{"formula": "NaCl-type YSe", "xc": "PBEsol+SOC", "density of states within about 0.2 eV of the Fermi level [states/eV per atom]": 0.508, "mean Fermi velocity [10⁵ m/s]": 8.334}
{"formula": "SiSn", "sg": "No. 166", "xc": "DFT (PBE)", "volume [Å³/atom]": 27.8}
{"formula": "NbWS₃Se", "sg": "No. 156", "case": "ε_biax = +1.2% in the (0001) plane", "xc": "PBE+D3(BJ)", "computed band gap [eV]": 0.00}
{"formula": "SrGa₂P₂", "sg": "No. 194", "xc": "vdW-DF-C09", "bulk modulus [GPa]": 64}